Calculated properties

PBE+D3(BJ) run on Bi₂Sb₂S₃Te₃ (Cm), 2D sheet, 2 layers (remark: doubtful) finished: electron affinity (EA) = 5.32 eV
PBE run on Zn₃SSe₂ (P3m1), (11-20) face, 6.0 Å film finished: electron affinity (EA) = 3.74 eV
HSEsol run on vacancy-ordered double perovskite Rb₂PdCl₆, (111) face, 22.8 Å film finished: electron affinity (EA) = 5.31 eV
PBE run on InGa₃As₂Sb₂ (P3m1), (11-20) face, 10.7 Å film finished: electron affinity (EA) = 4.13 eV
HSE06@PBE run on AgHF₂ (R-3m), (11-20) face, 5.5 Å film finished: electron affinity (EA) = 3.47 eV
r2SCAN+D3(BJ) run on layered hexagonal AlN (P63/mmc), (11-20) surface, 6.6 Å film finished: electron affinity (EA) = 2.42 eV [measured: AlN (phase not stated): electron affinity 1.9 eV (clean surface, approximate)]
HSE06@PBE run on Pt₄SeS₇, neutral V_{Pt} (next to 6 S) in a sheet, 36-atom cell (remark: doubtful) finished: electron affinity (EA) = 6.11 eV
PBEsol run on PbF₂ (P2₁2₁2₁), (001) face, 12.1 Å film finished: electron affinity (EA) = 2.33 eV
PBE run on Cs2GeCl6, (111) film, about 11 Å thick, with Ag for the outermost Cs finished: electron affinity (EA) = 5.69 eV
HSE06@PBE run on rocksalt PbS, (001) face, 18.1 Å film finished: electron affinity (EA) = 3.27 eV [measured: PbS (Fm-3m): electron affinity 4.6 eV (300 K)]
PBEsol run on CaAl2Si2-type BaCd₂As₂, (10-11) face, 10.6 Å film finished: electron affinity (EA) = 3.25 eV
HSE06@PBE run on Bi₃Sb₃SeS₂Te₆, 2D sheet (remark: doubtful) finished: electron affinity (EA) = 3.78 eV
HSE06@PBE run on fluorite CdF2 (Fm-3m), (111) surface, 12.7 Å film finished: electron affinity (EA) = 4.95 eV [measured: CdF2 (fluorite, Fm-3m): electron affinity 4 eV (single crystal, photoemission yield)]
PBE run on Y₃BiO₄Cl₄, 2D sheet (remark: doubtful) finished: electron affinity (EA) = 2.82 eV
PBEsol run on In2Al3P5 (Imm2), (100) surface, 4.0 Å film finished: electron affinity (EA) = 3.74 eV
HSE06@PBE run on M'-YTaO4 (P2/c), (010) surface, 10.8 Å film finished: electron affinity (EA) = 2.78 eV
PBEsol run on Li2Ga2Se3S (Cm), (010) surface, 7.9 Å film finished: electron affinity (EA) = 4.28 eV
r2SCAN+D3(BJ) run on SrCl₂ (Pnnm), (010) face, 10.0 Å film finished: electron affinity (EA) = 2.05 eV
r2SCAN run on GaSb, slab model of the (110) surface, about 9 Å thick, with P for the outermost Sb finished: electron affinity (EA) = 4.54 eV
PBEsol run on B₃Sb₂As (Imm2), (100) face, 3.6 Å film finished: electron affinity (EA) = 4.21 eV
HSE06@PBE run on LiBGeO4 (I-4), (100) surface, 6.8 Å film finished: electron affinity (EA) = 3.41 eV
rev-vdW-DF2 run on WO₂F₂ (Cmcm), 2D sheet, 2 layers finished: electron affinity (EA) = 6.57 eV
PBEsol run on WMoO₆ (Pmc2₁), 2D sheet, 2 layers (remark: doubtful) finished: electron affinity (EA) = 8.38 eV
PBEsol run on ScAlN₂ (C2/m), (010) face, 7.6 Å film finished: electron affinity (EA) = 3.19 eV
HSE03 run on LaAuO₂ (R-3m), (11-20) face, 7.8 Å film finished: electron affinity (EA) = 1.68 eV
LDA run on MgH4ZnO4 (P2/m), sheet, 2 layers finished: electron affinity (EA) = 0.82 eV
r2SCAN+rVV10 run on ZrSe3 (P21/m), sheet, 1 layer finished: electron affinity (EA) = 5.04 eV
PBE run on SrBaH₄ (P4/mmm), (101) face, 10.6 Å film finished: electron affinity (EA) = 2.62 eV
PBEsol run on geikielite (MgTiO3) (R-3), (11-20) surface, 7.6 Å film finished: electron affinity (EA) = 4.02 eV
PBE+SOC run on CdO (F-43m), (110) surface, 5.4 Å film finished: electron affinity (EA) = 4.39 eV
PBEsol+D3(BJ) run on BiSbTe₃, 2D sheet finished: electron affinity (EA) = 4.33 eV
LDA run on GaAlO3 (R-3), (0001) surface, 8.8 Å film finished: electron affinity (EA) = 3.38 eV